formula & symmetry & system & functional & calculated band gap [eV] & observed \\
\hline
Al3Ni2Pt3 & P4mm & - & SOGGA11 & 0.00 & - \\
AgAuIn4 & P4/mmm & (101) surface, 15.1 Å thick layer & DFT-HSE06 & 0.00 & - \\
SeZn & R3m & (11-20) surface, 4.0 Å thick layer & DFT-r2SCAN & 3.15 & bulk SeZn (zincblende, F-43m): band gap = 2.7 eV (298 K) \\
Cu3Na3P2SSe7 & P1 & - & DFT-PBEsol & 0.90 & - \\
P2SiZn & C2 & - & MN12-SX & 1.50 & P2SiZn (chalcopyrite, I-42d): band gap = 2.13 eV (300 K, pseudodirect, undoped) \\
Ag3AlAu4 & P4/mmm & (110) surface, 10.5 Å thick layer & DFT-HSE06 & 0.00 & - \\
MgS3Y2 & I4/mmm & (100) surface, 7.6 Å thick layer & DFT-PBEsol & 0.00 & - \\
Br2Li4O & I4/mmm & - & DFT-HSE06 & 6.04 & - \\